According to hybrid DFT (HSE06), ordered Ba₀.₂₅Sr₀.₇₅PtTe (C2/m, #12) has an enthalpy of mixing ΔH_mix from the P63/mmc end members BaPtTe and SrPtTe of 4.264 meV/atom.